Simulation summary

formula, space group, case, functional, M_tot per cell [μB], maximum spin magnetic moment on a single atom [μB]
VBaS2O8, No. 148, "Va_S× center, 36-atom host supercell", r2SCAN+D3(BJ), 3, 0.803
Rb4HCl2Br, No. 10, "Va_Rb× center (next to 2 Br, 3 Cl and 1 H), 32-atom host supercell", GGA-PBEsol, 1, 0.319